Crystal  Space group  Case  Method  Remark  Result
HCl + Zr(OH)₃(OZrF₂(OH)) → ZrF₂Cl(OH) + Zr(OH)₄ (in water)  -  1 M undissociated species in pure water, implicit solvent only  DLPNO-CCSD(T)/CBS//B3LYP-D4 plus ωB97M-V/SMD solvation  checked against only a few measurements  Gibbs energy of reaction at 25 °C -13.9 kJ/mol
h-BN  -  Be_B, at the measured lattice, charge 0, spin 1/2, about C2v symmetry, nucleus: Be with 3 N at 1.54 to 1.58 Å, part of the defect, 1.58 Å from the atom with the most spin  PBEsol on HSE06 geometries  -  isotropic ⁹Be hyperfine coupling a 2.29 MHz; axial ⁹Be hyperfine coupling b (A∥ = a + 2b) -0.47 MHz; quadrupole coupling eQVzz/h of ⁹Be 2.39 MHz; net spin on the atom (in its Voronoi cell) -0.002 electrons
α-Al₂O₃  R3̄c, rhombohedral  Mg_Al-Cuᵢ complex, charge 0, atom: Cu with 6 O at 2.08 Å, 1 Mg at 2.15 Å and 1 Al at 2.19 Å, part of the defect  r2SCAN ΔSCF  such values missed their lab check, which had only other elements  core-level Cu 2p binding-energy shift (relative to Cu on Al's site at charge -2) 2.24 eV; initial-state part of the Cu 2p shift (relative to Cu on Al's site at charge -2) 1.98 eV; final-state (screening) part of the Cu 2p shift (relative to Cu on Al's site at charge -2) 0.26 eV
HfN  Fm3̄m, cubic  interstitial bromine diffusion, stable configuration: substitutional Br plus the N it ejects, evaluated at the highest-energy saddle for three-dimensional diffusion, 4 N and 4 Hf around Br, host N shifted out of lattice positions  r²SCAN  -  shortest Br-N distance 2.27 Å; shortest Br-Hf distance 2.32 Å; distance of Br from the nearest ideal N site (a vacated one) 1.50 Å
B₂Nb  P6/mmm, hexagonal  vacancy-mediated migration of zinc, Nb-site substitutional–vacancy pair, vacancy also on the Nb site  RPBE on r2SCAN geometries  not checked against measurements; an upper bound; activation energies built on it missed their lab check  migration barrier (within the (001) plane) 5.14 eV; top of the highest hop in which the guest moves (above the lowest guest-vacancy pair) 0.15 eV
In hopping along the Rh/TiN coincidence interface (Rh(111) ∥ TiN(111), Ti-terminated)  -  periodic interface cell with 16:13 surface cells, 13.9° between the lattices, TiN strain -0.4% × -0.4%  GGA-PBEsol  the same calculation in r2SCAN missed its lab check; an idealized interface; metastable, as the host can rebuild around the defect  energy of the pair of substitutional In and a vacancy on Rh sites above the most stable state of In there 1.28 eV
amorphous SiO2 with 4.1 OH per nm²  -  reaction O-H* + O-Nb(NtBu)(NEt2)2* → (O)2Nb(NtBu)(NEt2)* + HNEt2 (later ligand exchange; following O-H* + Nb(NtBu)(NEt2)3 → O-Nb(NtBu)(NEt2)2* + HNEt2; the grafted Nb is bonded to one O of the surface), 1.45 nm² cell  r2SCAN+rVV10  may be largely strain; one patch of a glass that a learned potential made  highest occupied level of the slab (after the step, with any gaseous product gone, relative to vacuum) -5.95 eV; lowest unoccupied level of the slab (after the step, with any gaseous product gone, relative to vacuum) -1.78 eV; change in the cell's outward dipole (after the step, with any gaseous product gone, from the surface before the step) -0.18 e Å
chlorine-passivated Si₀.₅Ge₀.₅(100)-2×1 surface with a single Cl bonded to every dimer atom  -  etch step (*Si)GeCl3 → *SiCl + GeCl2(g) (GeCl2 leaving; once the site has reacted with 2 HCl), before its 2.15 and 2.43 Å bonds break, the reacting Ge has bonded neighbors Cl at 2.15, 2.15, 2.15 Å and Si at 2.43 Å, simulation cell area 1.22 nm²  r2SCAN+rVV10  includes the strain of a crowded layer; one random arrangement of the alloy  change in the cell's outward dipole (at the transition state, from the surface before the step) 0.03 e Å; Hirshfeld charge of the reacting Si atom (at the transition state) 0.07 e; Hirshfeld charge of the reacting Ge atom (at the transition state) 0.28 e; Hirshfeld charge of the reacting Cl atom (at the transition state) -0.07 e
amorphous indium tin zinc oxide (In:Sn:Zn = 1:1:1 in atomic ratio) with interstitial hydrogen  -  independent structural model 5 with 150 atoms  r2SCAN + transition-state theory  a learned potential made the glass; not checked against measurements  ratio of the proton's diffusivity to the deuteron's (at 100 °C) 1.7; ratio of the proton's diffusivity to the deuteron's (at 200 °C) 1.6; ratio of the proton's diffusivity to the deuteron's (at 300 °C) 1.6; ratio of the proton's diffusivity to the deuteron's (at 400 °C) 1.5
3C-CSi  F4̄3m, cubic  Mn_Si, 3C polytype, charge -2, spin 5/2, about Td symmetry, nucleus: C with 4 Si at 1.88 to 1.90 Å, 3.61 Å from the atom with the most spin, mean of 12 alike  r2SCAN on HSE06 geometries  -  net spin on the atom (in its Voronoi cell) 0.005 electrons
homogeneous gas-phase protolytic reaction between NbCl₅ and HBr producing NbBrCl₄ and HCl  -  -  ωB97X-D3(BJ)  -  Nb-Br distance (new bond in the first product) 2.40 Å; Nb-Br Mayer bond order (new bond in the first product) 1.17; Hirshfeld charge on the Nb in the first product 0.71 e; H-Cl distance (new bond in the second product) 1.28 Å; H-Cl Mayer bond order (new bond in the second product) 0.99
loss of one Cl atom from adsorbed RuCl₂(CO)₃ to the Ru(0001) surface, leaving RuCl(CO)₃* and Cl*, at a silicon precoverage of 11.8 atoms per nm²  -  1.02 nm² surface supercell  r2SCAN+rVV10//rev-vdW-DF2  the same calculation in rev-vdW-DF2 missed its lab check on clean surfaces' barriers; the layer has a lower arrangement that the search missed; an earlier saddle may be higher  energy of the transition state relative to the gas-phase reactant -3.97 eV; energy of the transition state less that on the clean surface, both relative to the gas 1.38 eV
diffusion of hydrogen along the Σ3 (112)[11̄0] symmetrical tilt grain boundary in face-centered cubic copper  -  -  r²SCAN  this method missed its lab check  segregation energy from its most stable site in bulk Cu (negative if bound) -0.07 eV
amorphous In-Ga-Zn oxide (In:Ga:Zn = 2:3:1)  -  In atom (bonded to 6 O; 2.78 Å from the defect) at interstitial H (charge -1; as H on metal; nearest metals Zn at 1.7 Å, Zn at 2.0 Å, In at 2.4 Å, In at 2.8 Å and Ga at 3.6 Å)  r²SCAN  such values missed their lab check, which had only other elements; a learned potential made the glass; usually not the lowest form at this charge; includes a lasting rearrangement of the glass  quadrupole coupling C_Q of ¹¹⁵In 254 MHz; field-gradient asymmetry η 0.57
Rh  Fm3̄m, cubic  ledge along [001] on the (110)-oriented surface, stepped (430) face without reconstruction, monolayer steps, 9.3 Å terrace width, 9-coordinate Rh atom counting bonds up to 3.20 Å  GGA-PBEsol  -  outward displacement from the bulk site (normal to the vicinal surface) -0.05 Å; mean change in its bond lengths from the bulk -0.9 %; centre of its occupied d states (relative to the Fermi level) -2.63 eV
CTa  Fm3̄m, cubic  interstitial gallium diffusion  PBEsol on r2SCAN geometries  not checked against measurements  migration barrier (in all three dimensions) 2.85 eV; solution energy at the highest saddle (against bulk Ga) 11.53 eV; energy of the true interstitial above the lowest form, where it takes a host atom's site 0.55 eV; migration barrier as a true interstitial, never resting on a host atom's site 2.30 eV
OH-terminated wurtzite ZnO(0001) (5.6 bridging OH nm⁻²)  -  band of the bend of OH bonded to three Zn (mixed with the bend of OH bonded to Mo and Zn; Mo-O stretch of OH bonded to Mo and Zn; the lower in wavenumber of 2 such; one mode per cell) at the reacting site after the step O-H* + MoO2Cl2 → O-MoO2Cl* + HCl, 1.1 nm² supercell  r2SCAN+rVV10  the slab has an unscreened polarization field; the product may have lower forms  share of the named motion in the band 51 %
the gas-phase dissociative ionization e⁻ + HfCl4(AsH3) → HfCl4⁺ + AsH3 + 2 e⁻  -  -  CCSD(T)//ωB97X-D3(BJ)  not checked against measurements  thermochemical threshold energy at 0 K 11.78 eV
B1 MgO  -  vanadium at the magnesium position, N↑ − N↓ equivalent to 0 μB at q = +3 and 1 μB at q = +2  r²SCAN  such barriers missed their lab check, and real ones can be far lower  classical capture barrier from the configuration-coordinate curves (hole capture at charge +2) 0.15 eV; Marcus capture barrier (hole capture at charge +2) 0.15 eV
the reaction MoH2Cp2* → MoHCp2* + H* on Mo(110) precovered with 4.6 NH per nm²  -  1.75 nm² cell  harmonic transition-state theory on rev-vdW-DF2  this method missed its lab check on clean surfaces' barriers; an adsorbate's ring lies on the surface, and has nearly left its metal; may be too fast, as any rise to the separated fragments isn't counted  log10 of the forward rate constant in s⁻¹ (200 °C) 12.2; log10 of the forward rate constant in s⁻¹ (300 °C) 12.4; log10 of the forward rate constant in s⁻¹ (400 °C) 12.5
antipolar orthorhombic (Pbca) ZrO₂ doped with 12.5 cat.% Ga, charge-compensated by oxygen vacancies on 3.12% of the O sites  -  in-plane cell vectors of the polar phase's (001) plane scaled by 0% biaxial strain, own orientation of lowest energy, one special quasi-random Zr₂₈Ga₄O₆₂ cell  r2SCAN+rVV10  not checked against measurements; the polar phase is strongly distorted  energy relative to the polar Pca21 film 30.4 meV per formula unit
Al₃Nb  I4/mmm, tetragonal  vacancy-mediated migration of gallium, at an Al lattice site with a paired Al vacancy, rich limits bounded by the pure elements or by spontaneously forming vacancies, no competing compounds included  PBEsol on r2SCAN geometries  the same calculation in r2SCAN missed its lab check; diffusion in real samples may be far faster  activation energy of diffusion with equilibrium vacancies (Nb-rich) 2.67 eV; activation energy of diffusion with equilibrium vacancies (Al-rich) 3.24 eV
amorphous InGaZnO_x (In/Ga/Zn molar ratio 3/1/1)  -  Zn atom (neighbours O at 1.92, 1.93 and 1.98 Å; H at 1.75 Å; nearest metal Ga at 2.96 Å; 1.75 Å from the defect) at an O vacancy holding two H (charge 0; as two H on metals; the missing O was bonded to 4 In; nearest metals In at 2.1 Å, In at 2.2 Å, In at 2.4 Å, In at 2.6 Å and In at 3.8 Å)  LAK on r2SCAN geometries  such values missed their lab check; a learned potential made the glass; the structure isn't a minimum in HSE06  quadrupole coupling C_Q of ⁶⁷Zn 21.5 MHz; field-gradient asymmetry η 0.72
diamond(111), with one H on each top C atom, after replacing 4.6 H per nm² by F  -  0.88 nm² cell  r2SCAN+rVV10  -  mean Bader charge before the modification (surface C bonded to 1 F of the added atoms) 0.02 e; mean Bader charge after the modification (surface C bonded to 1 F of the added atoms) 0.49 e; mean length of the intact back bonds to C before the modification (surface C bonded to 1 F of the added atoms) 1.532 Å; mean length of the intact back bonds to C after the modification (surface C bonded to 1 F of the added atoms) 1.530 Å